crystal & space group & theory & index of refraction at 589 nm for light polarized perpendicular to the c-axis & nc(589 nm) \\
\hline
AmK3O6Sb2 & P-3m1 & r²SCAN shifted to the HSE06 gap & 1.92 & 1.83 \\